Calculations on GaHf4N3 in #194 with r²SCAN yield a density ρ of 12.71 g/cm^3, an energy above the lowest-energy combination of other phases of 31 meV/atom, a cohesion energy of 6.89 eV/atom and an electronic density of states at the Fermi level N(EF) of 0.22 per eV per atom.